Simulation summary

crystal	space group	method	undoped conductivity σ divided by scattering time τ at 900 K [×10¹⁸ per Ω m s]
ordered CuGa0.5Al0.5Se2	I-4	HSE06 + spin-orbit coupling	9.7e-05